ordered Hf2Mo0.5W0.5Pb in P4/mmm (+3% biaxial strain in the (100) plane, other dimensions held) was studied in r2SCAN, where its theoretical band gap equals 0.0 eV.